Simulation summary

r2SCAN+D3(BJ) predicts that Si5C7 in Cm (remark: doubtful: it includes the strain energy of another functional's geometry) has a ΔH_f of 0.40 eV atom⁻¹.
DFT-PBEsol gives Al2NP in P3m1 (ε_biax = +1% in the (0001) plane) a lattice strain Δd/d_0 of the (0001) planes of -0.528 %.
rev-vdW-DF2 gives the Zr-Li compound ZrLi in P4/nmm a N(E) within ~0.2 eV of E_F of 0.750 states/eV per atom and an avg. Fermi velocity v_F of 2.569 10⁵ m/s.
DFT-PBEsol gives the Ag-In compound AgIn in Imma a calculated band gap of 0.00 eV.
MACE-MPA-0 (machine-learned potential) predicts that Ga5N2P3 in Imm2 has a lowest q = 0 optical phonon frequency ν_opt (minus sign if imaginary) of 76.77 cm-1.
CHGNet 0.3.0 (machine-learned potential) predicts that lead zirconate (PbZrO3) in P4mm (ε_biax = +1.5% in the (100) plane) has a ΔE vs. the undeformed cell of 3.666 meV/atom and an average in-plane normal stress (+ tensile, − compressive) of 2.425 GPa.
DFT (LDA) gives ordered PbZnS1.5Se0.5 in P3m1 a hole conductivity effective mass (directional harmonic mean) of 0.720 m_e.
rev-vdW-DF2 gives MnNbS4 (manganese niobium sulfide) in Amm2 (ε_biax = +0.8% in the (100) plane) a d_max from Nb to its first coordination shell of 2.471 Å and a lattice strain Δd/d_0 of the (100) planes of -0.383 %.
PET-OMat-S (machine-learned potential) gives HfNbO4 in Pmn21 a V/N of 12.6 Å³ per atom.
PET-OMat-S (machine-learned potential) gives ordered Al0.25In0.75P in P-43m (uniaxially strained by +1% along [110]) a ΔE vs. the undeformed cell of 0.673 meV/atom and a uniaxial stress σ (positive in tension) of 0.881 GPa.
HSE06@PBE predicts that Li3MoF6 (lithium molybdenum fluoride) in Fm-3m (at a pressure of 15 GPa) has a calculated band gap of 2.77 eV.
DFT-PBE predicts that W2TeO9 in Imma (Imma order with 67% unlike pairs) (remark: doubtful) has a hole conductivity effective mass (directional harmonic mean) of 1.851 m_e.
DFT-PBEsol gives InGaAlAs3 (indium gallium aluminum arsenide) in Cm (uniaxially strained by +1% along [001]) a calculated band gap of 0.47 eV.
DFT-PBEsol predicts that HfRuTiN3 (hafnium ruthenium titanium nitride) in P3m1 has a N(E) within ~0.2 eV of E_F of 0.442 states/eV per atom.
GFN1-xTB (tight binding) gives ordered In0.5Ga0.5P in P3m1 (ε_biax = -0.75% in the (10-10) plane) a V/N of 23.9 Å³ per atom.
DFT-PBEsol predicts that MgCdHg4O6 (magnesium cadmium mercury oxide) in P3m1 has a V/N of 16.3 Å³ per atom.
r2SCAN+rVV10 gives Ga4GeTe7 in P-3m1 (using the Sc4GeTe7 cell parameters) a N(E) within ~0.4 eV of E_F of 0.421 states/eV per atom.
hybrid DFT (HSE06) gives ordered Cd0.5Hg0.5Se in P-4m2 a calculated band gap of 0.57 eV.
DFT-PBEsol predicts that In2Ga2P2SbAs in Pm (Pm order with 46% unlike pairs) has a calculated band gap of 0.00 eV.
WC predicts that ordered Hf0.5Zr0.5GeO4 in I-4 (ε_biax = +3% in the (001) plane) has a conduction-band effective mass of 0.82 m_e.
TPSS gives HfWCo2Si2 (hafnium tungsten cobalt silicide) in Pmc2_1 a N(E) within ~0.4 eV of E_F of 0.516 states/eV per atom.
DFT-PBEsol gives the Ir-Co-Ni compound Ir2Co5Ni in C2/m (uniaxially strained by +1.6% along [100]) a V/N of 11.6 Å³ per atom.
DFT-PBEsol gives Ba2HfO4 (barium hafnium oxide) in I4/mmm ([001] axis strained by -3%, remaining dimensions unchanged) a lowest q = 0 optical phonon frequency ν_opt (minus sign if imaginary) of 96.12 cm-1.
DFT-PBE gives cuprite (cuprous oxide) an a-axis length of 4.322 Å, a crystallographic density D_x of 5.888 g/cc, a mean nearest-neighbor separation of 1.871 Å, a shortest center-to-vertex distance in the O coordination polyhedron of 1.871 Å and a d_max from O to its first coordination shell of 1.871 Å. Experimentally, it has a = 4.27 Å (cuprite, 299 K) and a density of 6.14 g/cm³ (298 K).